| formula | system | functional | remark | result |
|---|---|---|---|---|
| Ru_i in amorphous La2Hf2O7 | in charge state 0, mean value across supercells | r2SCAN | a learned potential made the glass | Bader charge of Ru (at the start of migration) 0.15 e; net spin moment (at the start of migration) 0.0 μB; distance from Ru to its nearest atom (at the start of migration) 2.11 Å; strain energy of the glass (at the start of migration) 1.04 eV |
| Ru_i in amorphous ZrSiO4 | defect charge +4, energetically preferred site of each cell, arithmetic mean over cells | r2SCAN | a learned potential made the glass | Bader charge of Ru 1.86 e; net spin moment 3 μB |